beryllium phosphide in P-4m2, no. 115 by r²SCAN → volume 13 Å³ per atom
Mg2Pt9W in P4/mmm, no. 123, (111) face by r²SCAN → surface energy 2.1 J/m²
FeGaLa2O6 in P2_1/c, no. 14 by HSE → volume 12 Å³ per atom
B2GaMo2 in P4/mbm, no. 127, (201) face by r²SCAN → work function 4.5 eV
tetragonal germanium arsenide by r²SCAN → volume 20 Å³ per atom
Pd15Se2 in P-4m2, no. 115 by r2SCAN+rVV10 → formation energy -0.1 eV per atom
Mg4Sb2O9 in P-3c1 by r²SCAN → calculated band gap 3.7 eV
tetragonal strontium stannate in I4/mcm, no. 140 by HSE → net magnetic moment 0.0 μB per atom
NiPt2 in P-3m1, no. 164 by r²SCAN → largest atomic moment 1.17 μB, magnetisation 0.00 T, size of the spin polarisation at Fermi level 0.00 %, lead of parallel spins over the best other order -43 meV per magnetic atom
C4LiV4 in I4/mmm, no. 139 by r²SCAN → volume 10 Å³ per atom
gallium(II) sulfide in R-3m, no. 166 by r²SCAN → net magnetic moment 0.0 μB per atom
Ta9S2 in I4/mmm by r2SCAN+rVV10 → density 14.67 g/cm³, cohesive energy 7.77 eV/atom, states at Fermi level 0.657 per eV per atom
BePTb in P6_3/mmc, no. 194 by r²SCAN → shear modulus 97 GPa, Young's modulus 228 GPa
Ca2O8Pt3 in R-3m, no. 166 by r²SCAN → calculated band gap 1.4 eV
FeB in Pnma by GGA-PBEsol → shear modulus 145 GPa, Young's modulus 378 GPa [lab value: Young's modulus = 343.23 GPa (293 K)]
ZnZr2Ti2N3 in P63/mmc, (0001) surface by r²SCAN → surface energy 1.7 J/m²
Al7BGeO28V7 in P1, no. 1 by HSE (remark: the magnetic order is undecided) → largest atomic moment 1.48 μB, magnetisation 0.07 T, lead of parallel spins over the best other order -5 meV per magnetic atom
calcium scandate in Pnma, no. 62 by HSE → calculated band gap 5.2 eV
B2HfMg3O8 in P2_1/c, no. 14, (101) face by r2SCAN+rVV10 → ionization potential 6.1 eV
Be2C3Si2 in P4_2/nmc, no. 137 by r2SCAN+rVV10 → volume 9 Å³ per atom
BLiS4Zn2 in Pnma, no. 62 by HSE → net magnetic moment 0.0 μB per atom
ordered Bi2Te0.5Se2S0.5 in R-3m, no. 166, (0001) face by r2SCAN+rVV10 → surface energy 0.1 J/m²
Cu3NaO6Zr2 in C2/m, no. 12 by r²SCAN → net magnetic moment 0.0 μB per atom
Br6Cd3Sb2 in R-3m, no. 166 by vdW-DF3-opt2 → formation energy -0.7 eV per atom
Mn12P23S in P1 by r²SCAN → formation energy -0.4 eV per atom
Cs2HfS3 in Cmcm, no. 63 by r2SCAN+rVV10 → formation energy -1.8 eV per atom
CuGeTi in I4/mmm, no. 139, (112) face, slab: large by BEEF-vdW, on RPBE's structures → adsorption energy of H by BEEF-vdW -0.22 eV
CsScTe2 in R-3m, (10-14) surface by r²SCAN → ionization potential 4.2 eV
PrPtSb in P63mc by r²SCAN → volume 25 Å³ per atom
Fe5Co4Ge in Cmmm, pair: Co Fe by PET-OMATPES scaled to r2SCAN, in a cluster expansion on structures that the potential relaxed and DFT didn't (remark: or higher) → temperature of full disorder by a learned potential's cluster expansion, scaled to DFT 4000 K
Ba2KO9Ru2Sr in P6_3/mmc, no. 194 by r²SCAN → volume 16 Å³ per atom
ordered LiYSc0.5Al0.5PN4 in P-4, no. 81 by PBE0 → formation energy -1.2 eV per atom